DFT results

Q: What does transition-state theory on HSE06-D3(BJ)//r2SCAN+rVV10 give for the reaction O-H* + Hf(NEtMe)4 → O-Hf(NEtMe)3* + HNEtMe (Hf(NEtMe)4 = tetrakis(ethylmethylamido)hafnium) on hydroxylated monoclinic ZrO2(-111) with 4.5 bridging OH nm⁻² (1.33 nm² supercell, gas pressure 10 Pa) (remark: r2SCAN+rVV10 missed its lab check on sticking probabilities; includes a rearrangement of the surface; with estimated vibrations)?
A: The log10 of the net rate per site in s⁻¹, ignoring competing reactions (150 °C) is 4.1, the log10 of the net rate per site in s⁻¹, ignoring competing reactions (250 °C) is 4.1, the log10 of the net rate per site in s⁻¹, ignoring competing reactions (350 °C) is 4.0 and the log10 of the net rate per site in s⁻¹, ignoring competing reactions (450 °C) is 4.0.

Task: estimate the r2SCAN molecular dynamics result for the N knock-on in aluminum nitride (AlN) (P63mc) (hexagonal wurtzite lattice, struck atom bound to 4 aluminum atoms, cell of 192 atoms at 0 K, a single 29.7 eV recoil in the [-0.79 -0.21 1 -0.34] direction, 40° from heading straight for a bonded atom, initial line of flight missing the aluminum atom 1.5 Å ahead by 1.2 Å).
Answer: potential energy over the perfect crystal's (at 2.78 fs) 3.72 eV, potential energy over the perfect crystal's (at 3.91 fs) 6.95 eV, potential energy over the perfect crystal's (at 5.09 fs) 9.78 eV, potential energy over the perfect crystal's (at 7.7 fs) 10.72 eV, potential energy over the perfect crystal's (at 11.41 fs) 11.28 eV and potential energy over the perfect crystal's (at 17.85 fs) 18.22 eV

Task: estimate the r2SCAN ΔSCF on r2SCAN+rVV10 geometries result for a surface Ru atom (bonded to 9 Ru, and to F of the adsorbate; level with the adsorbate-free surface's top heavy atom; one of 9 alike) beside reacted SF6 (split into F3S (on Ru) and 3 × F (on Ru)) on adsorbate-free Ru(0001) (adsorbed at a surface density of 0.99 × 10¹⁴ per cm²) (remark: its lab check passed, but had no case like this; other products may be lower).
Answer: core-level Ru 3d5/2 binding energy (from the Fermi level, calibrated to one measured line) 279.74 eV, core-level Ru 3d5/2 binding-energy shift (relative to the substrate's own line) -0.25 eV, initial-state part of the Ru 3d5/2 shift (relative to the substrate's own line) -0.18 eV and final-state (screening) part of the Ru 3d5/2 shift (relative to the substrate's own line) -0.07 eV

Q: What does RPBE on rescaled r2SCAN geometries give for a free-standing 0.71 nm thick (110) film of Al (Fm-3m) (5 atomic layers, 300 K, current along [001]) (remark: not checked against measurements)?
A: The ballistic conductance per width (Fermi level shifted by -0.2 eV) is 8.93 G₀/nm, the ballistic conductance per width (Fermi level shifted by -0.1 eV) is 8.84 G₀/nm, the ballistic conductance per width (Fermi level shifted by +0.1 eV) is 9.53 G₀/nm and the ballistic conductance per width (Fermi level shifted by +0.2 eV) is 10.1 G₀/nm.

Q: What does LAK on r2SCAN geometries give for an O atom (neighbours Ga at 1.87 Å (which has 3 O), Ga at 1.88 Å (4 O), In at 2.16 Å (5 O); 2.95 Å from the defect) at an O vacancy holding one H (charge 0; as H on metal; the missing O was bonded to 3 Ga; nearest metals Ga at 1.9 Å, Ga at 1.9 Å, Ga at 2.5 Å, Ga at 3.3 Å and Ga at 3.3 Å) in a-In–Ga–Zn–O with cation ratio In:Ga:Zn = 1:3:2 (remark: not checked against measurements; a learned potential made the glass; this form is never the stable one in HSE06)?
A: The isotropic ¹⁷O hyperfine coupling is -85.0 MHz, the principal ¹⁷O hyperfine value (smallest in size) is -69.0 MHz, the principal ¹⁷O hyperfine value (middle in size) is -69.0 MHz and the principal ¹⁷O hyperfine value (largest in size) is -116 MHz.

Task: estimate the hybrid DFT (HSE06) result for free-standing 2H-WSe2 monolayer with an Ni interstitial inside the layer (remark: the same atoms are lower as another defect; not checked against measurements).
Answer: binding energy of the free neutral atom to the sheet (positive if bound) 0.94 eV

Q: What does DFT (r2SCAN) give for C on O's site in monoclinic HfO2 (P21/c) (threefold O site, charge +4, C relaxed off the site, like an interstitial beside a vacancy)?
A: The on-site force constant of C (softest direction) is 6.5 eV/Å², the on-site force constant of C (intermediate direction) is 41.5 eV/Å² and the on-site force constant of C (stiffest direction) is 46.2 eV/Å².

Q: What does rev-vdW-DF2 give for the Mo(CO)2/Mo(111) adsorption system?
A: The net Bader charge on the adsorbate is -1.80 e, the work function change on adsorption (one adsorbate per 1.2 nm²) is 0.14 eV and the highest harmonic wavenumber of the adsorbate is 1336 cm-1.

Q: What does PBE0-D3(BJ) give for the gas-phase reaction CoCp(C2H4)2 + H2 → CoH(C2H4)2 + CpH (remark: not checked against measurements; the products need a change of spin; oxidative addition wasn't searched)?
A: The activation enthalpy at 298 K (one step, from separated reactants) is 188.0 kJ/mol and the activation entropy at 298 K and 1 bar (one step, from separated reactants) is -98 J/(mol K).

Task: estimate the RPBE//rev-vdW-DF2 result for the surface dissociation step CH3CCC(CH3)O* + * → CH3CCCCH3* + O* on Al/Ni-terminated NiAl(110) (remark: not checked against measurements).
Answer: reaction energy (each species adsorbed separately) -0.05 eV

Task: estimate the HSE06 on r2SCAN geometries result for an O atom (bonded to 2 In and 2 Ga; 3.01 Å from the defect) at an O vacancy (charge 0; the missing O was bonded to 1 In, 1 Ga and 2 Zn; nearest metals Zn at 1.7 Å, Zn at 1.7 Å, Ga at 1.7 Å, In at 2.4 Å and In at 3.4 Å) in a-InGaZnO4 cooled at a rate of 270 × 10¹² K/s (remark: such values missed their lab check; a learned potential made the glass; includes a lasting rearrangement of the glass).
Answer: quadrupole coupling C_Q of ¹⁷O 2.17 MHz

Q: What does r2SCAN-D4//ωB97X-D3(BJ) give for non-resonant production of the fragment ion pair Zn⁺ + CF3⁻ by electron impact on gaseous Zn(CF3) (remark: not checked against measurements)?
A: The thermochemical threshold energy at 0 K is 8.68 eV.